DFT results

amorphous In-Zn oxide (In:Zn = 5:1), O atom (bonded to 3 In; 1.79 Å from the defect) at interstitial H (charge -1; as a hydroxyl; nearest metals Zn at 2.5 Å, In at 2.6 Å, In at 2.9 Å, In at 2.9 Å and In at 3.0 Å)
functional: r2SCAN
remark: such values missed their lab check; a learned potential made the glass; it may ionize in a larger cell; metals trap two of the electrons, and in HSE06 such forms are almost never as stable as charge +1
quadrupole coupling C_Q of ¹⁷O: 3.78 MHz
field-gradient asymmetry η: 0.60